{"compound": "PbGe4Se3Te2", "space_group": "R3m", "system": "-1.2% isotropic strain within the (0001) plane", "method": "r²SCAN", "hole effective mass (harmonic mean over directions) [m0]": 0.269, "E(ε) − E(0) [meV/atom]": 2.048, "mean in-plane stress σ∥ (positive = tensile) [GPa]": -1.000}
{"compound": "zinc-blende AlAs", "space_group": "F-43m", "method": "PBE", "hole effective mass (harmonic mean over directions) [m0]": 0.227}
{"compound": "Co4AlLiSe8", "space_group": "F-43m", "method": "r²SCAN", "hole effective mass (harmonic mean over directions) [m0]": 0.758, "arithmetic mean of the Voigt and Reuss shear moduli [GPa]": 41.46, "VRH-averaged elastic modulus E [GPa]": 106.4, "elastic constant C11 [GPa]": 121.9, "elastic constant C12 [GPa]": 62.12}
{"compound": "La4AgGaO8", "space_group": "C2/m", "method": "PBE", "remark": "doubtful", "hole effective mass (harmonic mean over directions) [m0]": 0.936}